Computed values

Q: What does PBEsol on rescaled r²SCAN geometries give for a freestanding 0.99-nm-diameter nanowire oriented along the [110] direction of Os2Al3 (space group No. 139) (25 atoms per repeat, as Al15Os10, 300 K, current along the wire) (remark: not checked against measurements; partly reconstructed from the ideal cut; functionals differ widely on its moments)?
A: The conductance in the ballistic limit (Fermi energy shifted by -0.2 eV) is 4.35 G₀, the conductance in the ballistic limit (Fermi energy shifted by -0.1 eV) is 4.25 G₀, the conductance in the ballistic limit (Fermi energy shifted by +0.1 eV) is 3.23 G₀ and the conductance in the ballistic limit (Fermi energy shifted by +0.2 eV) is 3.73 G₀.